Computed values

* clean (100) surface of TiN, N atom (in C9H17N2Zr; bonded to 2 C and Zr, and to Ti of the surface; one of 2 alike) of the adsorbed product of the step ZrCp(NMe2)3 → Zr(C5H5)(NMe2)2* + NMe2*, adsorption density 0.86 nm⁻²: PBEsol ΔSCF on r2SCAN+rVV10 geometries (remark: its lab check passed, but had no case like this; the program warned about the relaxation's electronic state; the product may have lower forms) core-level N 1s binding energy (from the Fermi level, calibrated to one measured line) 399.07 eV, core-level N 1s binding-energy shift (relative to the substrate's own line) 1.63 eV